Calculated properties

| crystal | space group | case | theory | remark | result | experimental value |
|---|---|---|---|---|---|---|
| La3NdSi4O5N6 | #198 | - | r²SCAN | - | theoretical density 5.14 g cm⁻³ | - |
| MoGeSi (001) | P4/nmm | - | RPBE | on (001), next to Ge | RPBE activation energy for H$_{2}$ dissociation from the gas phase 0.91 eV; E$_{TS}$ for H$_{2}$ dissociation in RPBE 0.91 eV; E$_{ads}$(dissociated H$_{2}$, adjacent fragments, RPBE) 0.11 eV | - |
| rubidium strontium iodide (RbSr$_{2}$I$_{5}$) | I4/mcm | - | PBEsol | - | theoretical density 4.74 g cm⁻³; energy above the lowest-energy combination of other phases 13 meV per atom | RbSr2I5 (P21/c): density = 4.55 g/cm³ (single crystal, Eu-doped) |
| titanium nickel germanide (TiNiGe) | Pnma | - | r²SCAN | - | theoretical density 7.23 g cm⁻³; energy above the lowest-energy combination of other phases 48 meV per atom; atomization energy per atom 5.11 eV atom⁻¹; DOS at E$_{F}$ 0.12 per eV per atom | density = 7.11 g/cm³ (NiTiSi type, 293 K, X-ray density, X-ray diffraction) |
| hexagonal HoGaO$_{3}$ (21$\bar{3}$0) | P6$_{3}$cm | - | r²SCAN | - | E$_{surf}$ 1.1 J m-2 | - |
| double perovskite Ba$_{2}$DyTaO$_{6}$ | I4/m | neutral vacancy on the oxygen sublattice | r²SCAN | 4f moments left out | net magnetic moment of the vacancy supercell relative to the pristine supercell 0.00 μ_B | - |
| SnGe$_{2}$Si | I$\bar{4}$2d | - | r²SCAN | - | theoretical density 4.92 g cm⁻³; energy above the lowest-energy combination of other phases 38 meV per atom; atomization energy per atom 3.88 eV atom⁻¹ | - |
| Sr4Bi2O | I4mm | Se on Bi's site | a hydrogen-like model (on r2SCAN+rVV10's band mass) | a hydrogen-like estimate | distance of the deepest charge transition level from the closer band edge, calculated with HSE06 0.01 eV; E$_{C}$ − E$_{D}$ for Se (HSE06) 0.01 eV | - |